Simulation summary

TbTi4N6 (#63) was studied in r2SCAN, where its degree of elongation of the equilibrium particle shape equals 1.31, its flatness of the crystal's equilibrium form equals 1.073, its average surface energy γ_avg of the Wulff particle equals 1.57 J/m2 and its formation energy ΔE_f for a 5 nm crystallite equals -1.691 eV/atom.
telluronevskite (Bi3TeSe2) was studied in r2SCAN+rVV10, where its degree of elongation of the equilibrium particle shape equals 1, its flatness of the crystal's equilibrium form equals 2.98, its relative area of the most exposed facet family in the Wulff construction equals 60 %, its average surface energy γ_avg of the Wulff particle equals 0.29 J/m2, its formation energy ΔE_f for a 5 nm crystallite equals -0.229 eV/atom and its Wulff crystal sphericity equals 0.73.